First-principles data

compound & space group & case & method & remark & surface energy per unit area [J/m^2] \\
\hline
Sn$_{4}$LiSe$_{8}$(311) & #216 & - & r²SCAN & - & 0.2 \\
Ta$_{3}$C$_{2}$N(10$\bar{1}$1) & #194 & - & r²SCAN & - & 2.7 \\
Ga$_{6}$RuFe(021) & #65 & non-spin-polarized & r²SCAN & - & 1.3 \\
Mg3HgS4 & P-43m & (310) surface & r²SCAN & perhaps lowered by a distortion & 0.7 \\
MnFe2Co & I4/mmm & (100) surface & r²SCAN & - & 2.5 \\
K$_{6}$SeS$_{2}$(031) & #71 & - & r²SCAN & - & 0.2 \\
NbGe(100) & #198 & - & r²SCAN & - & 1.8 \\
WRh$_{2}$O$_{6}$(10$\bar{1}$1) & #162 & - & GGA-PBEsol & - & 1.4 \\
NbAgO$_{2}$F$_{2}$(111) & #65 & - & r²SCAN & perhaps lowered by a distortion & 0.4 \\
Si$_{15}$BC$_{16}$(010) & #8 & - & r²SCAN & - & 2.6 \\
Y6In2HfN9 & P-31m & (11-22) surface & r²SCAN & - & 1.1 \\
HgAg$_{2}$SiO$_{4}$(213) & #82 & - & r²SCAN & - & 0.4 \\